First-principles data

r²SCAN+rVV10 predicts that amorphous Si0.83Ca0.17OxNy (N/(N+O) = 0.05) (remark: a learned potential made the glass) has a density of 2.479 g/cm³, a Young's modulus of 73.580 GPa, a mean coordination of the cations of 4.279, a mean bond length of 1.805 Å and a formation energy of -2.927 eV/atom. r²SCAN+rVV10 predicts that amorphous Sb33Se32Te35 (remark: a learned potential made the glass; this method failed its lab check; its conductivities tend to be low) has a Allen-Feldman thermal conductivity at 300 K of 0.171 W/(m K) and a thermal diffusivity at 300 K of 0.139 mm²/s. r²SCAN+rVV10 predicts that amorphous Si0.95N0.05 (ρ = 2.368 g/cm³) (remark: a learned potential made the glass) has a Cahill-Pohl minimum thermal conductivity at 300 K of 1.1 W/(m K), a Cahill-Pohl minimum thermal conductivity at high temperature of 1.3 W/(m K), a longitudinal speed of sound of 7.80 km/s and a transverse speed of sound of 4.44 km/s. r²SCAN+rVV10 predicts that amorphous As24Se76 (remark: a learned potential made the glass) has a density of 4.33 g/cm³.